Calculated properties

HSE06 predicts that a neutral H vacancy in HCdOCl (P63mc) (32-atom cell) (remark: doubtful) has a calculated widest gap near the Fermi level of 2.464 eV. r²SCAN predicts that a Cu-for-Mn substitution in Cs2MnTe2 (No. 15) (1 in 6) has a calculated widest gap near the Fermi level of 1.998 eV and a calculated gap between filled and empty levels of 0.151 eV. HSE06@PBE predicts that BF4Rb (No. 63) has a calculated widest gap near the Fermi level of 9.746 eV and a calculated gap between filled and empty levels of 9.746 eV. PBEsol0 gives a neutral missing Sn atom (site 1 of 2) in O4SiSn (No. 3) (36-atom cell) a calculated widest gap near the Fermi level of 2.237 eV, a calculated gap between filled and empty levels of 0.943 eV, a net spin moment of the cell of 2 μB and a largest spin moment on one atom of 0.411 μB. PW91 predicts that a B-for-C substitution in CCsNS (No. 62) (1 in 8) has a calculated widest gap near the Fermi level of 3.939 eV and a calculated gap between filled and empty levels of 0.273 eV. PBEsol0 predicts that a neutral missing Te atom (site 5 of 5) in Mo2SSe2Te5W2 (No. 8) (24-atom cell) has a calculated widest gap near the Fermi level of 1.393 eV and a calculated gap between filled and empty levels of 1.393 eV. PBEsol gives GeSi2 (P1) a calculated widest gap near the Fermi level of 0.445 eV and a calculated gap between filled and empty levels of 0.445 eV. LDA gives a neutral missing Cr atom in CrNaSe2 (No. 166) (28-atom cell) a calculated widest gap near the Fermi level of 0.472 eV and a calculated gap between filled and empty levels of 0.000 eV. PBEsol predicts that a Sn-for-Bi substitution in BaBi2Mg2 (No. 164) (25% Sn) has a calculated widest gap near the Fermi level of 0.253 eV and a calculated gap between filled and empty levels of 0.000 eV. PBEsol predicts that AlN2Sc (No. 47) (under +1.6% of biaxial strain in the (100) plane ({110} on the underlying cubic axes)) has a calculated widest gap near the Fermi level of 0.556 eV and a calculated gap between filled and empty levels of 0.556 eV. LDA gives a neutral Si-on-Sn antisite (site 2 of 2) in Sn2GeSiO8 (Cmm2) (24-atom cell) a calculated widest gap near the Fermi level of 0.944 eV and a calculated gap between filled and empty levels of 0.944 eV. WC gives a P-for-Se substitution in HgSSeZn (No. 25) (1 in 8) a calculated widest gap near the Fermi level of 0.265 eV and a calculated gap between filled and empty levels of 0.000 eV. HSE06 gives a neutral missing In atom in Al2GaInO6 (No. 146) (40-atom cell) a calculated widest gap near the Fermi level of 2.865 eV, a calculated gap between filled and empty levels of 1.525 eV, a net spin moment of the cell of 3 μB and a largest spin moment on one atom of 0.666 μB. HSE06 predicts that a neutral missing Sb atom in O13Pb4Sb2Ti2 (No. 44) (42-atom cell) has a calculated widest gap near the Fermi level of 0.677 eV, a calculated gap between filled and empty levels of 0.392 eV, a net spin moment of the cell of 1 μB and a largest spin moment on one atom of 0.616 μB. RPBE gives Mn substituting for Zn (site 1 of 3) in MgZnO2 (P3m1) (1 in 9) a calculated widest gap near the Fermi level of 0.584 eV and a calculated gap between filled and empty levels of 0.491 eV. In experiments on Mg0.5Zn0.5O (alloy), the band gap is 4.5 eV (film). PBE gives Al4As5Ga (No. 160) a calculated widest gap near the Fermi level of 1.273 eV and a calculated gap between filled and empty levels of 1.273 eV. LDA predicts that Zn substituting for Al (site 1 of 3) in Al2O3 (R-3) (1 in 16) has a calculated widest gap near the Fermi level of 5.489 eV and a calculated gap between filled and empty levels of 0.000 eV. Measurements on undoped Al2O3 (phase not stated) find a band gap of 8.8 eV (approximate). revPBE+D3(BJ) predicts that a neutral H interstitial in corundum-type In2O3 (R-3c) (40-atom cell) has a calculated widest gap near the Fermi level of 1.169 eV and a calculated gap between filled and empty levels of 0.000 eV. When undoped In2O3 (corundum type, R-3c) is measured, the band gap is 3.0 eV (approximate). PBEsol predicts that a neutral O vacancy (next to 1 Hf and 2 Zr) in HfTiZr2O8 (C222) (36-atom cell) has a calculated widest gap near the Fermi level of 2.645 eV and a calculated gap between filled and empty levels of 0.245 eV. HSE06+D3(BJ) predicts that CdZn7S8 (P3m1) has a calculated widest gap near the Fermi level of 2.797 eV and a calculated gap between filled and empty levels of 2.797 eV. HSE06@PBE gives Li3Cl2Br (C2/m) a calculated widest gap near the Fermi level of 6.647 eV and a calculated gap between filled and empty levels of 6.647 eV. WC predicts that a Mo-for-Sb substitution in BO4Sb (No. 141) (25% Mo) has a calculated widest gap near the Fermi level of 1.513 eV and a calculated gap between filled and empty levels of 0.000 eV. HSE06@PBE predicts that the neutral O self-interstitial in BrH2LiO (No. 63) (40-atom cell) has a calculated widest gap near the Fermi level of 4.547 eV and a calculated gap between filled and empty levels of 4.547 eV. PBE predicts that MoSe6Te2W3 (No. 25) has a calculated widest gap near the Fermi level of 0.792 eV and a calculated gap between filled and empty levels of 0.792 eV.